Simulation summary

amorphous InGaZnO4 generated with a cooling rate of 270 K/ps, Ga atom (neighbours O at 1.80, 1.83 and 1.90 Å; nearest metal In at 2.95 Å; 1.83 Å from the defect) with the most spin in its sphere at an O vacancy (charge +1; the missing O was bonded to 2 In and 1 Ga; nearest metals Ga at 1.8 Å, In at 2.0 Å, In at 2.5 Å, Ga at 3.5 Å and In at 3.5 Å) by LAK on r2SCAN geometries (remark: not checked against measurements; a learned potential made the glass; the isotropic part lacks core polarization; this form is never the stable one in HSE06) → isotropic hyperfine parameter for ⁶⁹Ga 2227 MHz, ⁶⁹Ga principal hyperfine coupling (smallest in magnitude) 2151 MHz, intermediate-magnitude principal value of the ⁶⁹Ga hyperfine tensor 2153 MHz, ⁶⁹Ga HFC tensor principal value of greatest magnitude 2376 MHz
slab model of the orthorhombic Pca21 HfO2 (001) surface (free-standing, 4 cation layers), spontaneous polarization along c, positive termination takes up 1 OH⁻ and negative termination 1 H⁺, both per 26 Å² by HSE06 on r2SCAN+rVV10 geometries (remark: not checked against measurements; sensitive to the arrangement of H; the k-mesh can miss a band edge) → ionization energy (IE) of the surface toward which the polarization points 7.12 eV, ionization energy (IE) at the face with negative polarization charge 7.13 eV, electron affinity χ of the positively poled surface 2.13 eV, electron affinity of the negative polar surface 2.14 eV, calculated E_gap (counting any surface states) 4.99 eV
α-quartz SiO2 [P3221], B on Si's site next to Ge on Si's site, charge 0, spin 1/2, about C1 symmetry, nucleus: Si with 4 O at 1.61 to 1.62 Å, 3.65 Å from the atom with the most spin by DD-PBE0 on HSE06 geometries (remark: the isotropic part lacks core polarization) → isotropic hyperfine constant a(²⁹Si) 0.83 MHz, anisotropic part b of the silicon-29 hyperfine interaction (where A∥ = a + 2b) -0.31 MHz
gaseous Si(NHMe), name: (methylamido)silicon by ωB97M-V without VV10//ωB97X-D3(BJ) → dipole moment 2.12 D
amorphous InGaZnO_x (In/Ga/Zn molar ratio 2/1/2), O atom (bonded to 2 In and 2 Zn; 2.75 Å from the defect) at interstitial H (charge -1; as a hydroxyl; nearest metals Zn at 2.5 Å, In at 2.6 Å, Ga at 2.6 Å, Zn at 2.6 Å and Zn at 2.7 Å) by r2SCAN (remark: such values missed their lab check; a learned potential made the glass; it may ionize in a larger cell; metals trap two of the electrons, and in HSE06 such forms are almost never as stable as charge +1) → ¹⁷O quadrupolar coupling constant C_Q 2.32 MHz, EFG tensor asymmetry 0.57
bare TiN(100) surface, surface Ti atom (bonded to 5 N, and to N of the adsorbate; 0.1 Å below the adsorbate-free surface's top heavy atom) beside intact adsorbed HNMe2, surface coverage 0.86 nm⁻² by RPBE ΔSCF on r2SCAN+rVV10 geometries (remark: its lab check passed, but had no case like this; its calibration, in a metal, may not carry over) → BE(Ti 2p3/2) relative to the Fermi edge with single-line experimental calibration 454.88 eV
half-monolayer (2×1) phase of O in triply coordinated sites on Mo(110), surface Mo atom (bonded to 2 O and 10 Mo, and to Cl of the adsorbate; 1.2 Å below the adsorbate-free surface's top heavy atom; one of 2 alike) beside reacted HfCl4 (split into Cl3Hf (on Mo and O) and Cl (on Mo)), surface coverage 0.89 nm⁻² by r2SCAN+rVV10 (remark: other products may be lower) → shortest Mo-O bond distance 1.99 Å, Mo-O bond length (max) 2.08 Å, shortest Mo–Mo bond length 2.56 Å, maximum Mo–Mo bond length 3.19 Å, length of the Mo-Cl bond to the adsorbed species 2.89 Å
gaseous IrBr4⁻, triplet, anion of: iridium tetrabromide by PBE0-D3(BJ)//ωB97X-D3(BJ) (remark: the singlet is spin-contaminated, so the true gap is probably about twice this) → singlet–triplet electronic energy gap (E_S − E_T) 0.25 eV
surface decomposition of AlClF2* to AlF2* + Cl* on the Al termination of Al3Ti(110) by rev-vdW-DF2 → Al–Cl distance in the transition state, breaking bond 3.02 Å, magnitude of the imaginary frequency at the transition state in the rigid-slab approximation 81 cm⁻¹, transition-state net Bader charge of the adsorbate -1.41 e, ΔZPE‡ (forward) -0.01 eV
the reaction CCHCHO* → CCHCO* + H* on Ru(0001) by r2SCAN+rVV10//rev-vdW-DF2 (remark: the same calculation in rev-vdW-DF2 missed its lab check) → forward activation barrier from the adsorbed reactant 0.31 eV
the gas-phase dissociative electron attachment e⁻ + SnCl2Br2 → SnClBr2 + Cl⁻ by CCSD(T)//ωB97X-D3(BJ) (remark: not checked against measurements) → E_th (thermochemical, 0 K) 0.01 eV
gas-phase ion-pair formation e⁻ + Pd(allyl)H → Pd(allyl)⁺ + H⁻ + e⁻ by CCSD(T)//ωB97X-D3(BJ) (remark: not checked against measurements) → E_th (thermochemical, 0 K) 8.40 eV
gaseous Mo(EtCp)(CO)2, name: dicarbonyl(ethylcyclopentadienyl)molybdenum by ωB97M-V//ωB97X-D3(BJ) (remark: spin-contaminated) → IE_v 6.94 eV
the reaction SiHOC(CF3)(CHC(CF3)(O))* → SiOC(CF3)(CHC(CF3)(O))* + H* on Ir(211) by harmonic transition-state theory on r2SCAN+rVV10//rev-vdW-DF2 (remark: the same calculation in rev-vdW-DF2 missed its lab check on barriers; the saddle has no imaginary mode on a rigid slab; the saddle is mainly another motion than the bond's breaking) → log10 of the forward rate coefficient in s⁻¹ at 200 °C 12.4, log10 of the forward rate coefficient in s⁻¹ at 300 °C 12.4, log10 of the forward rate coefficient in s⁻¹ at 400 °C 12.4, log10 of the reverse reaction rate per site in s⁻¹ at unit coverages and 300 °C 1.2
second transition state in the aqueous cleavage of the Si-F bond of Si(OSiH3)3-F (a cluster model of fluorinated SiO2) by water (helped by NH3), 3 further explicit waters, etchant at 1 mol/L, associative path; at this point: H transfer by B3LYP-D4/C-PCM → Si-F bond distance (bond to the leaving group) 1.753 Å, unsigned wavenumber of the imaginary mode 426 cm⁻¹
H-terminated Si(110) (apart from the reaction site), band of the umbrella of SiH3 bonded to Ge (one mode per cell) at the reacting site after the step SiH4(g) → SiH3* + H* (at two bonded surface atoms (bare Ge and bare Ge)), 1.3 nm² surface cell by PBEsol (remark: not checked against measurements; the product may have lower forms; rough, from few k-points) → integrated IR absorption intensity per cell, summed over both in-plane polarisations 160 km/mol